We ran LDA on r2SCAN+rVV10 geometries on a freestanding corundum-type Al<sub>2</sub>O<sub>3</sub> (α phase, R-3c) nanosheet with (0001) faces and a thickness of 8 cation layers (indexed with a = 4.8 Å, b = 4.8 Å, c = 13.0 Å, coverage of 1 NH<sub>3</sub> per 20 Å² on each surface) (remark: not checked against measurements; sensitive to the arrangement of H) and found that its size of the vacuum-level shift from one face to the other is 0.00 eV.
When a free-standing (100) slab of tetragonal (P42/nmc) HfO<sub>2</sub> with 8 cation layers (indexed with a = 3.6 Å, b = 3.6 Å, c = 5.2 Å, coverage of 3 HCl per 37 Å² on each surface) is calculated with PBEsol on r2SCAN+rVV10 geometries (remark: not checked against measurements; some molecules are loosely bound and turn easily; sensitive to the arrangement of H), the size of the vacuum-level shift from one face to the other is 0.00 eV.
We ran PBEsol on r2SCAN+rVV10 geometries on a substrate-free ZrO<sub>2</sub> film 5 cation layers thick, cut parallel to the (111) plane of the cubic Fm-3m crystal (adsorbate density 4 H<sub>2</sub>O/45 Å² on each face) (remark: not checked against measurements; the film left that phase as it relaxed, and what it became depends on the search; sensitive to the arrangement of H) and found that its size of the vacuum-level shift from one face to the other is 0.00 eV.
When a free-standing (111) slab of nonpolar orthorhombic (Pbcn) Hf<sub>0.5</sub>Zr<sub>0.5</sub>O<sub>2</sub> with 5 cation layers (indexed using lattice parameters 4.9, 5.7 and 5.2 Å, alternating planes of hafnium and zirconium, uptake of 2 H<sub>2</sub>O per 48 Å² cell on each face) is calculated with LDA on r2SCAN+rVV10 geometries (remark: not checked against measurements; sensitive to the arrangement of H), the size of the vacuum-level shift from one face to the other is 0.15 eV.
When an unsupported 6-cation-layer slab model of the brookite TiO<sub>2</sub> (001) surface (indexed with a = 9.2 Å, b = 5.4 Å, c = 5.1 Å, coverage of 2 HCl per 50 Å² on each surface) is calculated with r2SCAN on r2SCAN+rVV10 geometries (remark: not checked against measurements; sensitive to the arrangement of H), the size of the vacuum-level shift from one face to the other is 0.00 eV.
When the 6-cation-layer rutile (P42/mnm) GeO<sub>2</sub>(101) slab in vacuum (2×1 in-plane cell, uptake of 1 H<sub>2</sub>O per face per 46 Å²) is calculated with r2SCAN+rVV10 (remark: not checked against measurements; sensitive to the arrangement of H), the size of the vacuum-level shift from one face to the other is 0.00 eV and the ionization energy shift with respect to the bare film (referenced to the bulk band edge, average of both faces) is 0.11 eV.
We ran r2SCAN+rVV10 on a (100)-oriented freestanding β-Ga<sub>2</sub>O<sub>3</sub> (C2/m) film 6 cation layers thick (2×1 slab supercell, top and bottom each binding 2 H<sub>2</sub>O per 35 Å² cell, (hkl) in the 12.2 × 3.0 × 5.8 Å setting) (remark: not checked against measurements; sensitive to the arrangement of H) and found that its size of the vacuum-level shift from one face to the other is 0.41 eV and its ionization energy shift with respect to the bare film (referenced to the bulk band edge, average of both faces) is -1.11 eV.
We ran r2SCAN+rVV10 on the 10-cation-layer free-standing (11-20) slab of hexagonal wurtzite AlN (P63mc) (adsorbate density 4 H<sub>2</sub>O/27 Å² on each face) (remark: not checked against measurements; some molecules are loosely bound and turn easily; sensitive to the arrangement of H) and found that its size of the vacuum-level shift from one face to the other is 0.00 eV and its ionization energy shift with respect to the bare film (referenced to the bulk band edge, average of both faces) is 0.92 eV.